compound, case, method, remark, log10 of the uptake rate on TiN(100) over that on SiO2 (150 °C), log10 of the uptake rate on TiN(100) over that on SiO2 (250 °C)
bare TiN(100) versus amorphous SiO2 with 4.1 OH per nm², "initial uptake of tricarbonyl(cycloheptatriene)molybdenum after the inhibitor acetic acid (100 Pa; a full layer wherever it stays), precursor at 10 Pa", transition-state theory on r2SCAN+rVV10 (no better than guessing on published processes), "this method missed its lab check on sticking probabilities; first steps on ideal surfaces, not a film's selectivity; one patch of a glass that a learned potential made; the slab has a lower form; this approach missed its lab check on selectivity; uptake on SiO2 may be too high; uptake on TiN(100) may be too low", -32.4, -26.6